Simulation summary

amorphous InGaZnO4 of low density (5.24 g/cm³), hydroxyl's O at interstitial H (charge +1)
functional: r²SCAN with half a core hole
remark: such values missed their lab check; a learned potential made the glass; some sites aren't minima in HSE06; some sites include a lasting rearrangement of the glass
onset of the O K-edge absorption (where the cross-section reaches 0.25 Mb, with 1 eV broadening, calibrated to ZnO's measured peak, mean over the 3 sites where it's bonded to 1 In and 1 Ga): 533.63 eV
onset of the O K-edge absorption (where the cross-section reaches 0.25 Mb, with 1 eV broadening, calibrated to ZnO's measured peak, mean over the 3 sites where it's bonded to 1 In and 2 Zn): 533.78 eV
centroid of the O K-edge absorption (over 528 to 548 eV, with 1 eV broadening, calibrated to ZnO's measured peak, mean over 16 sites): 540.06 eV
centroid of the O K-edge absorption (over 528 to 548 eV, with 1 eV broadening, calibrated to ZnO's measured peak, lowest of 16 sites): 539.68 eV
centroid of the O K-edge absorption (over 528 to 548 eV, with 1 eV broadening, calibrated to ZnO's measured peak, highest of 16 sites): 540.62 eV
scatter (1σ) of the centroid of the O K-edge absorption (over 16 sites): 0.28 eV